Calculated properties

| crystal | symmetry | method | remark | energy relative to the composition-weighted average of HfNbO4 and HfTiO4 in their I41/amd forms [meV atom⁻¹] |
|---|---|---|---|---|
| Hf2TiNbO8 | I-4m2 | DFT (PBE) | doubtful: the cell and its end members may not have kept one structure | -31.02 |